DFT results

According to HSE06-D3(BJ)//r2SCAN+rVV10, the reaction O-H* + SiMe(OMe)3 + H2O → O-SiMe(OMe)2* + MeOH + H2O (first ligand exchange) on (101) surface of α-cristobalite SiO2 with 4.9 Q³ silanols per nm² (1.63 nm² cell) (remark: not checked against measurements) has a co-adsorption energy of both molecules before reaction, negative if bound of -1.84 eV, an E(separated products) − E(separated reactants) of -0.66 eV, a final-state energy with the by-product desorbed, referenced to the isolated reactants (best site found) of -0.94 eV, a relative energy of the adsorbed product state before desorption (separated reactants = 0) of -1.81 eV and an E_des, both gas-phase products of 1.15 eV.

According to HSE06-D3(BJ)//r2SCAN+rVV10 with a ωB97M-V cluster correction, the etch step (*N)2(*NH)Ge(NH2) + HF(g) + H2O(g) → (*N)2(*NH)GeF + H2O(g) + NH3(g) (HF replacing NH2, with H2O as the proton's relay; Ge in place of the reacting Si atom) on β-Si3N4(0001) with NH2 and NH coverages of 6.0 and 6.0 nm⁻² (1.50 nm² cell) (remark: not checked against measurements) has a co-adsorption energy of the two reactant molecules (negative if bound) of -1.41 eV.

According to RPBE//r2SCAN+rVV10, the etch step *ZrF2 + *O + HF(g) + HF(g) → *ZrF2-F + *O-H + HF(g) (HF splitting its H-F bond over ZrF2 and O, with a second HF as the proton's relay) on fluorinated monoclinic ZrO2(001), with 7.5 bridging F per nm² (1.07 nm² cell) (remark: not checked against measurements) has a co-adsorption energy of the two reactant molecules (negative if bound) of -0.71 eV, an E(separated products) − E(separated reactants) of -0.87 eV, a relative energy of the adsorbed product state (separated reactants = 0) of -1.18 eV and an E_des of the gaseous product of 0.31 eV.

At the HSE06-D3(BJ)//r2SCAN+rVV10 level, the etch step *GaF + *NH + HF(g) + HF(g) → *GaF-F + *NH-H + HF(g) (HF splitting its H-F bond over GaF and NH, with a second HF as the proton's relay) on GaN(10-10) with all outermost Ga and N atoms singly capped by F and H respectively (0.99 nm² cell) (remark: not checked against measurements) shows a co-adsorption energy of the two reactant molecules (negative if bound) of -1.05 eV, an E(separated products) − E(separated reactants) of 1.58 eV, a ΔE on going from isolated reactants to isolated products at the preferred site among those tested of 0.92 eV and a relative energy of the adsorbed product state (separated reactants = 0) of 1.15 eV.

At the rev-vdW-DF2//r2SCAN+rVV10 level, the etch step (*Si)GeF3 + HF(g) + H2O(g) → *SiH + GeF4(g) + H2O(g) (HF breaking the last Ge-Si back bond, with H2O as the proton's relay; once the site has reacted with 2 HF) on H-terminated Si0.5Ge0.5(100)-(2×1) with one H per dimer atom (at the Ge that starts bonded to F at 1.73, F at 1.75, F at 1.75 and Si at 2.39 Å, whose 2.39 Å bond breaks, 1.22 nm² cell) (remark: not checked against measurements; one random arrangement of the alloy) shows a co-adsorption energy of the two reactant molecules (negative if bound) of -0.97 eV.

At the rev-vdW-DF2//r2SCAN+rVV10 level, the etch step (*N)(*O)2Si(OH) + H2O(g) + H2O(g) → (*O)2Si(OH)2 + *NH + H2O(g) (H2O breaking the Si-N back bond, with a second H2O as the proton's relay) on amorphous Si2N2O surface with 1.7 NH2/nm², 3.4 OH/nm² and 3.4 NH/nm² (at the Si that starts bonded to O at 1.62, O at 1.63, O at 1.63 and N at 1.71 Å, whose 1.71 Å bond breaks, 1.18 nm² cell) (remark: not checked against measurements; one patch of a glass that a learned potential made; one site of one small amorphous model; the surface is metastable, as it has a lower form) shows a co-adsorption energy of the two reactant molecules (negative if bound) of -1.49 eV and a ΔE on going from isolated reactants to isolated products at the preferred site among those tested of -0.27 eV.

According to r2SCAN+rVV10, the etch step (*Ge)2(*GeH)Ge(OH) + H2O(g) + H2O(g) → (*Ge)2Ge(OH)2 + *GeH2 + H2O(g) (H2O breaking the Ge-Ge dimer bond, with a second H2O as the proton's relay) on H/Ge(100)-(2×1) with H-Ge-Ge-H dimers (1.28 nm² cell) (remark: not checked against measurements) has a co-adsorption energy of the two reactant molecules (negative if bound) of -0.98 eV, an E(separated products) − E(separated reactants) of -0.29 eV, a relative energy of the adsorbed product state (separated reactants = 0) of -0.66 eV and an E_des of the gaseous product of 0.37 eV.